Calculated properties

Task: estimate the DFT (PBEsol) result for MnS6Y2Zr (R3) (-1.6% biaxial strain in the (10-10) plane).
Answer: volume 21.7 Å³ per atom

Task: estimate the r2SCAN meta-GGA result for Pt5Rh2Al7 (Cmmm).
Answer: volume 14.0 Å³ per atom